Task: estimate the r2SCAN meta-GGA result for a sodium interstitial defect in keatite (SiO2) (P4_32_12) (remark: may include the filling of a band).
Answer: single-Na insertion potential -1.35 V

Q: What does r2SCAN meta-GGA give for a sodium interstitial defect in PbZrO3 (Pbam) (remark: may include the filling of a band)?
A: The single-Na insertion potential is -1.74 V.